{"compound": "Al(CH₃)F₂ adsorbate on Rh(211)", "method": "detailed balance with unit sticking on optB88-vdW//rev-vdW-DF2", "remark": "the same calculation in rev-vdW-DF2 missed its lab check on binding energies; some starts fell apart, so it may be short-lived", "lg(k_des/s⁻¹) at T = 200 °C": -2.3, "lg(k_des/s⁻¹) at T = 300 °C": 1.0, "lg(k_des/s⁻¹) at T = 400 °C": 3.3}
{"compound": "Al(CH3CH(CH2)CH3)2(acac) adsorbed on Al/Ir-terminated IrAl(110)", "system": "acac: acetylacetonate", "method": "detailed balance with unit sticking on rev-vdW-DF2", "remark": "this method missed its lab check on binding energies", "lg(k_des/s⁻¹) at T = 200 °C": 0.9, "lg(k_des/s⁻¹) at T = 300 °C": 4.6, "lg(k_des/s⁻¹) at T = 400 °C": 7.1}